{"formula": "ordered CaTe₀.₇₅Se₀.₂₅", "sg": "Pm3̄m", "case": "Ca-site Bi (Bi_Ca) (next to 2 Se and 4 Te), doped with 12.5% bismuth", "xc": "PBEsol", "calculated largest energy gap near the Fermi level [eV]": 1.307, "calculated energy gap between occupied and unoccupied states [eV]": 0.000}
{"formula": "ZnHf₃N", "sg": "Cmcm", "case": "N-site O (O_N), 1 out of 6", "xc": "SevenNet-l3i5 (machine-learned potential)", "energy of substitution [eV]": -0.80}
{"formula": "TiWN₂ (101̄0) surface", "sg": "P3̄m1", "case": "9.9 Å slab", "xc": "PBE", "workfunction [eV]": 3.78}
{"formula": "SnSiO4", "sg": "Cmmm", "case": "neutral Si vacancy, 24-atom cell", "xc": "r2SCAN", "calculated largest energy gap near the Fermi level [eV]": 2.979, "calculated energy gap between occupied and unoccupied states [eV]": 0.000}
{"formula": "W2Mo", "sg": "Cmmm", "xc": "PBE", "cell parameter a [Å]": 4.493, "lattice parameter b [Å]": 9.530, "c lattice constant [Å]": 4.484, "mass per unit volume [g/cm^3]": 16.04, "mean NN distance [Å]": 2.748, "shortest interatomic distance [Å]": 2.747}
{"formula": "CdSnSb2", "sg": "P3m1", "xc": "PBEsol", "remark": "without LO-TO splitting", "highest optical phonon frequency at Γ [cm⁻¹]": 182}
{"formula": "MoTi₃N₂ (010) surface", "sg": "Imm2", "case": "4.2 Å slab", "xc": "r2SCAN", "surface energy σ [J m-2]": 1.93}
{"formula": "FeScCl₆", "sg": "R3", "case": "2D slab, 1-layer", "xc": "rev-vdW-DF2", "ΔEf [eV atom⁻¹]": -1.51}
{"formula": "tetragonal WO₃ (100) surface", "sg": "P4/ncc", "case": "7.9 Å slab", "xc": "LDA", "VBM depth below vacuum [eV]": 8.62}
{"formula": "In₂SrP₂ (112̄0) surface", "sg": "P6₃/mmc", "case": "4.1 Å slab", "xc": "PBE", "VBM depth below vacuum [eV]": 3.69}
{"formula": "ordered TiGe₀.₅Si₁.₅", "sg": "C222", "case": "neutral Ge antisite on the Si site (Ge_Si) (next to 3 Ge, 6 Si and 5 Ti), 24-atom host supercell, chemical potentials taken from the elemental phases", "xc": "PBEsol", "defect formation energy [eV]": 0.26}
{"formula": "α-AlLiO₂", "case": "O-site F (F_O), biaxial ε∥ = -0.75% in (0001) ({111} in cubic indices), 1/14 substitution", "xc": "PBEsol+D3(BJ)", "remark": "doubtful: it includes the strain energy of another functional's geometry", "energy of substitution [eV]": 3.88}
{"formula": "MoP", "sg": "P-6m2", "case": "(11-20) surface, 4.8 Å film", "xc": "optB88-vdW", "remark": "doubtful: it includes the strain energy of another functional's geometry", "surface energy σ [J m-2]": 2.47}
{"formula": "MoNi", "sg": "P4/mmm", "case": "W substituting for Mo, under +1.6% of biaxial strain in the (001) plane, 25% W", "xc": "PBEsol", "cell parameter a [Å]": 2.649, "c lattice constant [Å]": 3.680, "avg. dopant–NN distance (12 neighbors) [Å]": 2.633, "ΔV/V (per-atom volumes) [%]": 0.106}
{"formula": "Ta", "sg": "Im-3m", "case": "(001) surface, 14.8 Å film", "xc": "r2SCAN", "density of electronic states g(E) within roughly 0.2 eV on either side of the Fermi level [states/eV per atom]": 0.913}
{"formula": "ordered WSe₀.₂₅S₁.₇₅", "sg": "R3m", "case": "2D slab, 1-layer", "xc": "PBE+D3(BJ)", "mean NN distance [Å]": 2.420, "thickness excluding van der Waals radii [Å]": 3.318, "cell parameter a [Å]": 6.347}